DFT results

| Formula | Symmetry | Case | Functional | Remark | Result |
|---|---|---|---|---|---|
| Bi2O2Te | #139 | - | PBEsol | - | DOS near EF (about ±0.4 eV) 0.072 states/eV per atom |
| BaZn2Bi2 | P-3m1 | Li substituting for Zn, 1 in 12 | r2SCAN | - | DOS near EF (about ±0.4 eV) 0.222 states/eV per atom |
| Y4Zn3Al | Pmmm | neutral Y vacancy (next to 2 Al and 6 Zn), 32-atom cell | r2SCAN | - | DOS near EF (about ±0.4 eV) 0.700 states/eV per atom |
| Ca2PdPt8Sr | #12 | neutral palladium on the platinum site (Pd_Pt) (7-fold site), cell size N_atoms = 36 | r²SCAN+SOC | - | DOS near EF (about ±0.4 eV) 0.591 states/eV per atom |
| Au2BaMg5 | #71 | indium substituting for magnesium (In_Mg) (2-fold site), substitution level 1/20 | PBEsol | - | DOS near EF (about ±0.4 eV) 0.539 states/eV per atom |
| HfNb2TiO8 | Pm | Se substituting for O (site 1 of 8), 1 in 16 | PBEsol | doubtful: the average over energy may be far from the value at the Fermi level itself, and can even change the other way | DOS near EF (about ±0.4 eV) 0.352 states/eV per atom |
| BiCuMg14 | #187 | - | PBEsol | - | DOS near EF (about ±0.4 eV) 0.427 states/eV per atom |
| ordered Hf1.5Zr0.5BiP | #156 | scandium substituting for zirconium (Sc_Zr), substitution level 1/4 | r²SCAN+SOC | - | DOS near EF (about ±0.4 eV) 0.360 states/eV per atom |
| K2N2F | P-1 | Si substituting for N, 1 in 14 | HSE06 | doubtful: the cell isn't fully relaxed | DOS near EF (about ±0.4 eV) 0.249 states/eV per atom |
| C8CrMo3W4 | #38 | neutral molybdenum-site vacancy (V_Mo) (site 2 of 3), cell size N_atoms = 32 | r2SCAN | - | DOS near EF (about ±0.4 eV) 0.268 states/eV per atom |
| AlBa2Mg3 | #166 | neutral magnesium on the barium site (Mg_Ba), cell size N_atoms = 24 | PBEsol | - | DOS near EF (about ±0.4 eV) 0.751 states/eV per atom |
| TiS | P63/mmc | N substituting for S, 1 in 18 | r2SCAN | - | DOS near EF (about ±0.4 eV) 0.625 states/eV per atom |
| CoGe2Nb | #129 | neutral niobium-site vacancy (V_Nb), cell size N_atoms = 32 | PBEsol | - | DOS near EF (about ±0.4 eV) 0.671 states/eV per atom |
| CsSnSb | C2/m | neutral Cs vacancy, 36-atom cell | HSEsol | - | DOS near EF (about ±0.4 eV) 0.170 states/eV per atom |
| ordered AlAs0.5Sb0.5 | #12 | - | LDA | - | DOS near EF (about ±0.4 eV) 0.380 states/eV per atom |
| K3O9ScTa2 | #164 | tungsten substituting for tantalum (W_Ta), doped with 25% tungsten | HSE06 | - | DOS near EF (about ±0.4 eV) 0.392 states/eV per atom |
| CdIr4Mo11 | #71 | two dopants in close proximity | PBEsol | - | DOS near EF (about ±0.4 eV) 1.002 states/eV per atom |
| Ru2Co3Cu5 | P-6m2 | - | PBEsol | - | DOS near EF (about ±0.4 eV) 0.826 states/eV per atom; spin polarization near EF -11.22 %; max. atomic spin moment ms 1.270 Bohr magnetons |
| Sr2Al3Sn | R-3m | Si substituting for Al, 1 in 12 | r2SCAN | - | DOS near EF (about ±0.4 eV) 0.378 states/eV per atom |
| Co2Fe5Ni | #139 | neutral nickel on the cobalt site (Ni_Co), cell size N_atoms = 32 | optPBE-vdW | - | DOS near EF (about ±0.4 eV) 0.960 states/eV per atom; spin polarization near EF -60.57 %; net spin magnetization integrated over the cell 68 Bohr magnetons; max. atomic spin moment ms 2.674 Bohr magnetons |
| AlMgNiPt | #216 | - | LDA | - | DOS near EF (about ±0.4 eV) 0.472 states/eV per atom |
| BiSb2Sc4 | #122 | neutral scandium self-interstitial (Sc_i), cell size N_atoms = 28 | PBEsol | - | DOS near EF (about ±0.4 eV) 0.958 states/eV per atom |
| Bi3Cd2SbSn2 | #5 | - | BEEF-vdW | - | DOS near EF (about ±0.4 eV) 0.143 states/eV per atom |
| Al3Ca2MgPt4 | #115 | lithium substituting for magnesium (Li_Mg), substitution level 1/4 | HSE06 | - | DOS near EF (about ±0.4 eV) 0.319 states/eV per atom |